First-principles data

α-quartz SiO₂, substitutional phosphorus on the silicon site (PSi), charge 0, spin 1/2, about C2 symmetry, nucleus: O with 2 Si at 1.61 to 1.62 Å, 4.09 Å from the atom with the most spin, mean of 2 alike | HSE (remark: this charge is never the stable one) | net p spin on the atom (in its PAW sphere) 0.007 electrons
fluorinated m-HfO₂(1̄11) (18.3 F/nm²) with adsorbed ZrCl₄, intact molecule, surface coverage 0.76 nm^-2 | r2SCAN+rVV10 (remark: not checked against measurements; partly dissociated, with a bond stretched by over 18%; the surface is metastable, as it has a lower form) | adsorption energy (negative if bound) -0.94 eV
a shorted capacitor of tetragonal (P4mm) BaTiO3 (001) between TiN(001) electrodes, 16 cation planes thick, ending in TiO2 below and BaO above, rock-salt TiN strained to fit the film, abrupt single-domain model, at the bottom electrode | PBEsol with a finer k-mesh on r2SCAN+rVV10 geometries (remark: the same calculation in r2SCAN+rVV10 missed its lab check; the electrode is strained by up to 6.1%; carriers spilled into the film in r2SCAN+rVV10, so barriers and fields reflect a pinned band edge, not the interface; rough, as the potential in the film isn't linear; includes any change in the interface's bonding) | change in the electron barrier on polarization switching (pointing away from the electrode minus toward it) 0.02 eV
LiGe (I4₁/a), geometry optimized at the r²SCAN level | r2SCAN + spin-orbit coupling (remark: its Fermi surface is small, so slight doping could change this greatly) | product ρλ of resistivity and mean free path (constant mean free path, along a) 149 ×10⁻¹⁶ Ω m² | product ρλ of resistivity and mean free path (constant mean free path, along c) 179 ×10⁻¹⁶ Ω m² | product ρλ of resistivity and mean free path (constant mean free path, from the conductivity's mean over directions) 158 ×10⁻¹⁶ Ω m²
GaN (101̄0) facet with one Ga–NH₂ bond per top Ga and one N–H bond per top N, reaction N-GaMe2* + NH2 → N-GaMe(CH2)* + NH3 (hydrogen abstraction by a radical; following N-H* + GaMe3 → N-GaMe2* + CH4; the grafted Ga is bonded to one N and one NH2 of the surface), 0.99 nm² surface cell | rev-vdW-DF2//r2SCAN+rVV10 (remark: not checked against measurements) | reaction energy (from the separated reactants to the separated products) -0.43 eV | reaction energy (from the separated reactants to the separated products, at the best site found) -0.49 eV | reaction energy (from the separated reactants to the adsorbed products, before desorption) -0.72 eV | desorption energy of the gaseous product 0.29 eV
CH₃N(CH₃)CH₂CN(CH₃)CH₃/Ni(111) | rev-vdW-DF2 | net Bader charge on the adsorbate -0.25 e | work function change on adsorption (one adsorbate per 0.85 nm²) -1.90 eV | highest harmonic wavenumber of the adsorbate 3004 cm-1
α-AlF₃(011̄2) + 1 AlF₃, reaction Al(acac)* + 2 F* → AlF2(acac)(g) at the added Al atom (originally bonded to 5 F), surface unit cell of 1.92 nm² | HSE06-D3(BJ)//r2SCAN+rVV10 (remark: not checked against measurements; a state may be metastable) | desorption energy of the etch product 2.67 eV
amorphous Hf₂Si₂O₅N₂ network, reaction Si-O + HF → Si-F + H-O of one molecule with one Si-O bond, at one 1.59 Å bond picked as typical, with the attacked Si bonded to 2 O and 2 N, and the leaving O to 1 Si and 1 Hf at an angle of 171° to the bond | r2SCAN+rVV10 (remark: this method missed its lab check on reaction energies; a learned potential made the glass; other bonds change too; the search is unsure in glasses with a metal; the attacked bond doesn't fully break) | free energy of reaction (each gas at 1 bar, 25 °C) 0.05 eV | free energy of reaction (each gas at 1 bar, 400 °C) 0.64 eV | free energy of reaction (each gas at 1 bar, 900 °C) 1.40 eV
polar orthorhombic (Pca21) HfO2 with Ce on 3.12% of the cation sites, stress-free, one quasi-random Hf31CeO64 cell, uniform polarization reversal through the tetragonal structure | GGA-PBEsol (remark: the same calculation in r2SCAN+rVV10 missed its lab check; real films switch at far lower fields) | intrinsic coercive field from the path's steepest slope (forward) 16.8 MV/cm | intrinsic coercive field from the path's steepest slope (backward) 17.1 MV/cm
[Sn(OH)₆]2- + H₄SiO₄ = [Sn(H₃SiO₄)(OH)₅]2- + H₂O (aqueous), ligand, in any protonation state: silicate | ωB97M-V/SMD//B3LYP-D4 with 12 explicit outer waters plus a DLPNO-CCSD(T) correction found without them (remark: not checked against measurements, and ωB97M-V/SMD's mean absolute error on binding constants is 1.8 log units) | log10 of the equilibrium constant at 25 °C 4.5
gas-phase reaction WCp2H2 + H2O → WCp2H(OH) + H2 | ωB97M(2)//PBE0-D3(BJ) (remark: not checked against measurements; the barrier from the reactants' complex may be much higher) | activation enthalpy at 298 K (one step, from separated reactants) 212.7 kJ/mol
amorphous oxide of Ga and Zn in the atomic ratio 1:2, O atom (bonded to 1 Ga and 3 Zn; 3.32 Å from the defect) at an O vacancy (charge +2; the missing O was bonded to 2 Ga and 2 Zn; nearest metals Zn at 1.6 Å, Zn at 2.1 Å, Ga at 2.4 Å, Ga at 2.9 Å and Zn at 3.1 Å) | r²SCAN (remark: such values missed their lab check; a learned potential made the glass; includes a lasting rearrangement of the glass) | quadrupole coupling C_Q of ¹⁷O 2.36 MHz | field-gradient asymmetry η 0.45
elementary step CH₃O* → CH₃* + O* on the Al-terminated (110) surface of γ-TiAl | harmonic transition-state theory on RPBE//rev-vdW-DF2 (remark: may include the slab's own magnetism; the program warned about an electronic state) | log10 of the forward rate constant in s⁻¹ (200 °C) 1.3 | log10 of the forward rate constant in s⁻¹ (300 °C) 3.5 | log10 of the forward rate constant in s⁻¹ (400 °C) 5.1
GaAs (F4̄3m), uniaxial tension along [100] superimposed on a constant hydrostatic tensile stress of 2 GPa, other stress components relaxed, stress and strain relative to the hydrostatic state | RPBE (remark: not checked against measurements) | ideal tensile strength (first peak of the true stress) 13.6 GPa | engineering tensile strain at the peak stress 32.5 %
bare Cu(111) surface, tricarbonyl(trimethylenemethane)ruthenium adsorbed on a full inhibitor layer of 1,3-dimethylimidazol-2-ylidene (bound by IMe → C5H7N2* + ½ H2; 3.4 per nm²), A = 1.48 nm², P = 10 Pa | transition-state theory on optB88-vdW//r2SCAN+rVV10 (remark: not checked against measurements; with estimated vibrations) | log10 of the equilibrium fractional coverage by the intact molecule, ignoring reactions (250 °C) -8.6
m-phase HfO₂(001) on an amorphous SiO₂ layer, O atom (bonded to 1 Si at 1.59 Å and 1 Hf at 1.99 Å with an angle of 130°; bonded to the added Hf; 1.9 Å into the amorphous SiO2 from the interface) at interstitial Hf (charge +4; 1.4 Å into the amorphous SiO2 from the interface) in a stack | r2SCAN ΔSCF on HSE06 geometries (remark: atoms' shifts narrowly missed their lab check; one small model of the interface; includes a wider rearrangement of the stack; atoms move off their sites) | core-level O 1s binding-energy shift (relative to the same atom without the defect) 0.33 eV
dissociative electron attachment to gas-phase SeHCl yielding Cl⁻ and SeH | r2SCAN-D4//ωB97X-D3(BJ) (remark: not checked against measurements) | thermochemical threshold energy at 0 K -1.04 eV
NbAl3 (I4/mmm), (213) surface, outer planes as cut: Nb/Al/Al/Al at depths of 0.0/0.4/0.7/1.1 Å, axes: 3.8 × 3.8 × 8.6 Å | r2SCAN+rVV10//rev-vdW-DF2 (remark: not checked against measurements) | surface energy (at mid-range chemical potentials) 2.8 J/m²
Ir(acac)(CO)₂ + SiH₂Cl₂ → IrH(CO)₂ + SiHCl₂OC(CH₃)(CHC(CH₃)(O)) (ligand exchange, gas phase), acac: acetylacetonate | ωB97X-D3(BJ) | activation entropy at 298 K and 1 bar (from separated reactants, singlet path) -172.8 J/(mol K) | zero-point contribution to the activation enthalpy (from separated reactants, singlet path) 1.7 kJ/mol
bare Mo(110) surface, MoOF4 adsorbed on a full inhibitor layer of aniline (bound by aniline → C6H6N* + ½ H2; 2.6 per nm²), A = 1.54 nm², P = 10 Pa | transition-state theory on r2SCAN+rVV10 (remark: not checked against measurements; each molecule is taken to wait as the bound ion; the adsorbed precursor is ionized, so this holds only at about one per cell; with estimated vibrations) | log10 of the equilibrium fractional coverage by the intact molecule, ignoring reactions (400 °C) -0.1
RuO₂* → RuO* + O* on Ru(0001) with 3.9 × 10¹⁴ O atoms/cm² present beforehand, 1.02 nm² surface supercell | rev-vdW-DF2 (remark: this method missed its lab check on clean surfaces' barriers; the layer rearranges into a higher form than its reference, and a lower one may exist; the clean surface was searched harder than the layer) | energy of the transition state less that on the clean surface, both relative to the gas 0.98 eV
Cl-covered Si(001)-2×1, reaction SiCl2(g) + Cl* → SiCl3* (insertion in a surface bond) at a surface Ge atom next to Si, 2.36 nm² cell | rev-vdW-DF2//r2SCAN+rVV10 (remark: not checked against measurements) | activation barrier (from the adsorbed state) 0.24 eV | transition-state energy (relative to the separated reactants) -0.05 eV | reverse barrier 1.61 eV | overall barrier (largest rise from any state to a later one) 0.24 eV
surface reaction CCHCHCCHO* + O* ⟶ CCHCHCCO* + OH* on the Rh(211) slab | r2SCAN+rVV10//rev-vdW-DF2 (remark: not checked against measurements; the slab's lower magnetic state isn't used) | reaction energy (each species adsorbed separately) -0.17 eV
the aqueous cleavage of the Ge-O bond of GeH3-OH by HCl, 3 further explicit waters, etchant at 1 mol/L, its parts already together, associative path | DLPNO-CCSD(T)/CBS//B3LYP-D4 plus ωB97M-V/SMD solvation (remark: this method missed its lab check; the change with temperature is unreliable) | log10 of the Eyring rate per bond in s⁻¹ (80 °C, 1 mol/L of preassociated etchant) 6.9